the gas-phase ligand exchange SiH(CH3)3 + AlH3 → SiH2(CH3)2 + AlH2(CH3) was studied in ωB97M-V//ωB97X-D3(BJ) (remark: not checked against measurements), where its activation enthalpy ΔH‡ at 298 K for the singlet pathway from isolated reactants equals 79.4 kJ mol⁻¹. Within r²SCAN-D4//ωB97X-D3(BJ), the gas-phase reaction Si(CH3)3(OCH3) + cyclo[CH2SiH2CH2SiH2] → Si(CH3)3(CH2SiH2CH2SiH2OCH3) (second reactant: a molecular model of a carbosilane ring of two Si; surface modeled: a low-k organosilicate) (remark: not checked against measurements) is found to have an activation enthalpy ΔH‡ at 298 K for the singlet pathway from isolated reactants of 160.0 kJ mol⁻¹.